IGZO in R3m, Ge substitutional on Ga (GeGa), ordered cell, defect charge +1 | DFT-HSE06 | on-site force constant of Ge (softest direction) 25.9 eV/Å² | on-site force constant of Ge (intermediate direction) 33.0 eV/Å² | on-site force constant of Ge (stiffest direction) 33.0 eV/Å²
diamond cubic Si in Fd-3m, Ge on Si's site, neutral | DFT-PBEsol | on-site force constant of Ge (in any direction) 12.4 eV/Å²